DFT results

HSE06 hybrid DFT gives In_Cd in CdHg2MgTe4 (space group P-42m, #111) (substitution level 1/4) (remark: doubtful: it includes the strain energy of another functional's geometry) a substitution energy E_sub of 0.77 eV.

HSE06 hybrid DFT predicts that Mg_Mn in Ga2MnZn (space group P4/mmm, #123) (substitution level 1/8) has a substitution energy E_sub of 0.41 eV.

HSE06 hybrid DFT predicts that Tl_In in Ga2In2Mg7 (space group C2/m, #12) (substitution level 1/6) (remark: doubtful: it includes the strain energy of another functional's geometry) has a substitution energy E_sub of 0.16 eV.

r2SCAN+rVV10 gives Ni_Fe in FePd6W (space group P4/mmm, #123) (substitution level 1/4) a substitution energy E_sub of 0.06 eV.